- amorphous SiO2 with 4.1 OH per nm², tricarbonyl(2,3-dimethylbutadiene)ruthenium adsorbed on a full inhibitor layer of acetic acid (bound by AcOH + OH* → C2H3O2* + H2O; 3.4 per nm²), 1.45 nm² cell: transition-state theory on HSE06-D3(BJ)//r²SCAN+rVV10 (remark: not checked against measurements; one patch of a glass that a learned potential made; the slab has a lower form; with estimated vibrations) activation energy for molecular desorption from the Arrhenius equation at 250 °C 0.67 eV, common logarithm of k<sub>des</sub> in s⁻¹ for the molecularly adsorbed species leaving intact at 150 °C 10.4, common logarithm of k<sub>des</sub> in s⁻¹ for the molecularly adsorbed species leaving intact at 250 °C 12.0, common logarithm of k<sub>des</sub> in s⁻¹ for the molecularly adsorbed species leaving intact at 350 °C 13.0
- bcc Mo Σ3 (111)[1-10] symmetric tilt grain boundary containing Zn solute, one solute per 0.69 nm² of GB, occupying the most loosely packed Mo site: r2SCAN meta-GGA (remark: this method missed its lab check) dopant or impurity segregation energy, bulk Mo substitutional site as zero (negative if trapped) -0.50 eV